DFT results

We ran r²SCAN+rVV10 on an Al atom (bonded to C and 2 Cl, and to O of the surface) of intact adsorbed AlMeCl2 on SiO2(101) (α-cristobalite, single SiOH: 4.9 nm⁻²) (surface concentration Γ = 0.61 nm⁻²) and found that its aluminum–carbon bond length is 1.93 Å, its min. Al-Cl bond distance is 2.14 Å, its maximum Al–Cl bond length is 2.18 Å, its adsorbate–surface Al–O bond length is 1.89 Å and its vertical distance above the highest heavy atom of the adsorbate-free surface is 1.8 Å.